First-principles data

O-covered Ru(10-10) (1.1 O atoms per nm² on the terrace), etch step *Ru + *O → RuO(g) (the Ru is an adatom, and takes O from the terrace), 0.92 nm² cell | r2SCAN+rVV10 (remark: a structure isn't fully relaxed; its electronic state is in doubt; r2SCAN+rVV10's magnetism here may be an artefact) | interatomic Ru-O distance in the activated complex (bond made by the reaction): 2.44 angstrom | length of the shortest of 3 scissile Ru-O bonds in the transition-state geometry: 2.02 angstrom | Ru–O separation at the saddle point (longest of 3 bonds broken in the reaction): 2.10 angstrom | lower bound on the magnitude of the transition-state imaginary frequency: 79 cm^-1